crystal; space group; theory; net spin moment [Bohr magnetons per atom]
Cs2BaCaCl6; Fm-3m, No. 225; r2SCAN+rVV10; 0.0